Computed values

formula & symmetry & method & difference between the direct and fundamental band gaps (HSE06+SOC) [eV] & HSE06 band gap reduction due to spin-orbit coupling [eV] \\
\hline
α-SnSe & - & HSE06 with spin-orbit coupling & 0.27 & 0.03 \\
CrZnO$_{4}$ & Cmcm, no. 63 & HSE06 with spin-orbit coupling & 0.00 & 0.00 \\
TiCa$_{4}$N$_{4}$ & P-1, no. 2 & HSE06 with spin-orbit coupling & 0.15 & 0.00 \\
Mg2Ga2Te5 & P-3m1 & HSE06 with spin-orbit coupling & 0.00 & 0.27 \\